DFT results

Compound & Symmetry & Case & Method & Density of states within about 0.4 eV of the Fermi energy [states/eV per atom] \\
\hline
orthorhombic Si$_{2}$CGe & #25 & O atom occupying a C lattice site (O$_{C}$), 1/8 substitution & GFN1-xTB (tight binding) & 0.154 \\